Simulation summary

We ran optB88-vdW//rev-vdW-DF2 on MoO$_{2}$Cl$_{2}$ (Cc) (remark: not checked against measurements; has imaginary modes) and found that its harmonic free energy of formation at 200 °C (from solid Mo and O2 gas at 1 bar and Cl2 gas at 1 bar) is -1.352 eV/atom, its harmonic free energy of formation at 300 °C (from solid Mo and O2 gas at 1 bar and Cl2 gas at 1 bar) is -1.288 eV/atom and its harmonic free energy of formation at 400 °C (from solid Mo and O2 gas at 1 bar and Cl2 gas at 1 bar) is -1.224 eV/atom. We ran r²SCAN+rVV10//rev-vdW-DF2 on HfCl$_{3}$ (P6$_{3}$/mcm) (remark: not checked against measurements; has imaginary modes; open d shells are described poorly without a U) and found that its harmonic free energy of formation at 200 °C (from solid Hf and Cl2 gas at 1 bar) is -1.720 eV/atom, its harmonic free energy of formation at 300 °C (from solid Hf and Cl2 gas at 1 bar) is -1.663 eV/atom and its harmonic free energy of formation at 400 °C (from solid Hf and Cl2 gas at 1 bar) is -1.607 eV/atom. We ran optB88-vdW//rev-vdW-DF2 on Hf$_{5}$Si$_{4}$ (P4$_{1}$2$_{1}$2) (remark: not checked against measurements) and found that its harmonic free energy of formation at 200 °C is -0.712 eV/atom, its harmonic free energy of formation at 300 °C is -0.709 eV/atom and its harmonic free energy of formation at 400 °C is -0.706 eV/atom. When tetragonal PdO is calculated with r²SCAN+rVV10//rev-vdW-DF2 (remark: not checked against measurements; counts from a falsely ferromagnetic state of an element), the harmonic free energy of formation at 200 °C (from solid Pd and O2 gas at 1 bar) is -0.370 eV/atom, the harmonic free energy of formation at 300 °C (from solid Pd and O2 gas at 1 bar) is -0.321 eV/atom and the harmonic free energy of formation at 400 °C (from solid Pd and O2 gas at 1 bar) is -0.273 eV/atom. We ran r²SCAN+rVV10//rev-vdW-DF2 on B2 AlNi (remark: not checked against measurements) and found that its harmonic free energy of formation at 200 °C is -0.661 eV/atom, its harmonic free energy of formation at 300 °C is -0.660 eV/atom and its harmonic free energy of formation at 400 °C is -0.659 eV/atom. When hexagonal Pd$_{2}$Si is calculated with RPBE//rev-vdW-DF2 (remark: not checked against measurements; counts from a falsely ferromagnetic state of an element), the harmonic free energy of formation at 200 °C is -0.683 eV/atom, the harmonic free energy of formation at 300 °C is -0.686 eV/atom and the harmonic free energy of formation at 400 °C is -0.689 eV/atom. When CuP$_{10}$ (P-1) is calculated with rev-vdW-DF2 (remark: not checked against measurements), the harmonic free energy of formation at 200 °C (from solid Cu and black phosphorus) is -0.049 eV/atom, the harmonic free energy of formation at 300 °C (from solid Cu and black phosphorus) is -0.048 eV/atom and the harmonic free energy of formation at 400 °C (from solid Cu and black phosphorus) is -0.047 eV/atom. When Al$_{3}$Pt$_{2}$ (P-3m1) is calculated with rev-vdW-DF2 (remark: not checked against measurements), the harmonic free energy of formation at 200 °C is -0.972 eV/atom, the harmonic free energy of formation at 300 °C is -0.968 eV/atom and the harmonic free energy of formation at 400 °C is -0.965 eV/atom. When NbBr4 (C2/m) is calculated with rev-vdW-DF2 (remark: not checked against measurements), the harmonic free energy of formation at 200 °C (from solid Nb and Br2 gas at 1 bar) is -0.836 eV/atom, the harmonic free energy of formation at 300 °C (from solid Nb and Br2 gas at 1 bar) is -0.772 eV/atom and the harmonic free energy of formation at 400 °C (from solid Nb and Br2 gas at 1 bar) is -0.709 eV/atom. We ran RPBE//rev-vdW-DF2 on AlCl3 (C2/m) (remark: not checked against measurements) and found that its harmonic free energy of formation at 200 °C (from solid Al and Cl2 gas at 1 bar) is -1.102 eV/atom, its harmonic free energy of formation at 300 °C (from solid Al and Cl2 gas at 1 bar) is -1.039 eV/atom and its harmonic free energy of formation at 400 °C (from solid Al and Cl2 gas at 1 bar) is -0.977 eV/atom. When W$_{17}$O$_{47}$ (P2/m) is calculated with RPBE//rev-vdW-DF2 (remark: not checked against measurements; its phonons are doubtful; open d shells are described poorly without a U), the harmonic free energy of formation at 200 °C (from solid W and O2 gas at 1 bar) is -1.657 eV/atom, the harmonic free energy of formation at 300 °C (from solid W and O2 gas at 1 bar) is -1.591 eV/atom and the harmonic free energy of formation at 400 °C (from solid W and O2 gas at 1 bar) is -1.525 eV/atom. When Ru$_{2}$Si (Pnma) is calculated with r²SCAN+rVV10//rev-vdW-DF2 (remark: not checked against measurements), the harmonic free energy of formation at 200 °C is -0.415 eV/atom, the harmonic free energy of formation at 300 °C is -0.417 eV/atom and the harmonic free energy of formation at 400 °C is -0.419 eV/atom. When rhombohedral VI$_{3}$ (R-3) is calculated with RPBE//rev-vdW-DF2 (remark: not checked against measurements; open d shells are described poorly without a U), the harmonic free energy of formation at 200 °C (from solid V and I2 gas at 1 bar) is -0.195 eV/atom, the harmonic free energy of formation at 300 °C (from solid V and I2 gas at 1 bar) is -0.137 eV/atom and the harmonic free energy of formation at 400 °C (from solid V and I2 gas at 1 bar) is -0.079 eV/atom. We ran rev-vdW-DF2 on Hf3P2 (Pnma) (remark: not checked against measurements) and found that its harmonic free energy of formation at 200 °C (from solid Hf and black phosphorus) is -1.152 eV/atom, its harmonic free energy of formation at 300 °C (from solid Hf and black phosphorus) is -1.147 eV/atom and its harmonic free energy of formation at 400 °C (from solid Hf and black phosphorus) is -1.142 eV/atom. When Co5B16 (Pmma) is calculated with rev-vdW-DF2 (remark: not checked against measurements), the harmonic free energy of formation at 200 °C is -0.175 eV/atom, the harmonic free energy of formation at 300 °C is -0.176 eV/atom and the harmonic free energy of formation at 400 °C is -0.177 eV/atom. When β-HfF$_{4}$ is calculated with rev-vdW-DF2 (remark: not checked against measurements; has imaginary modes), the harmonic free energy of formation at 200 °C (from solid Hf and F2 gas at 1 bar) is -3.507 eV/atom, the harmonic free energy of formation at 300 °C (from solid Hf and F2 gas at 1 bar) is -3.441 eV/atom and the harmonic free energy of formation at 400 °C (from solid Hf and F2 gas at 1 bar) is -3.376 eV/atom.